r2SCAN predicts that SiO2 (I213) has a ΔHf of -2.86 eV per atom. Experimentally, SiO2 (alpha, P3121) has a formation enthalpy of -910.94 kJ/mol (298 K).
r2SCAN predicts that the rhenium ruthenium boride ReRuB4 (P-6m2) has a ΔHf of -0.40 eV per atom.